The complex formed by a vacancy on the nitrogen sublattice and a phosphorus substitutional on nitrogen (V_{N}–P_{N}) in wurtzite GaN (net spin moment: 1 μB for charge 0, 0 μB for charge -1) was studied in HISS (remark: such barriers missed their lab check, and real ones can be far lower), where its classical electron capture barrier at charge 0 from the configuration coordinate diagram equals 0.00 eV, its nonradiative electron capture barrier in the Marcus approximation, charge state 0 before capture equals 0.00 eV and its Marcus barrier for valence-band hole capture by the -1 charge state equals 1.96 eV.